Simulation summary

SiO2 (amorphous, surface OH: 4.1 nm⁻²), band of the Si-O stretch of O bonded to Hf and Si (mixed with the Si-O stretch of OH bonded to Si; motion of the slab's own bonds; the higher in wavenumber of 2 such; one mode per cell) at the reacting site after the step O-H* + O-Hf(C5H5)(NMe2)2* → (O)2Hf(C5H5)(NMe2)* + HNMe2 (earlier: HfCp(NMe2)3 binds at O-H and loses NMe2 as HNMe2), 1.5 nm² cell by r2SCAN+rVV10 (remark: one small patch, and a learned potential made the glass; the product may have lower forms) => average length of the bonds undergoing the stretching vibration 1.616 angstrom, bond-projected interatomic force constant in Cartesian coordinates 25.5 eV/Å², participation of the named motion in the band 39 %
Si(001)-2×1 with all other surface sites capped by H, band of the O-H stretch of OH bonded to Ge (one mode per cell) at the reacting site after the step H2O(g) → OH* + H* (at the two atoms of one dimer (bare Ge and bare Ge)), 2.4 nm² cell by rev-vdW-DF2 (remark: the product may have lower forms) => average length of the bonds undergoing the stretching vibration 0.974 angstrom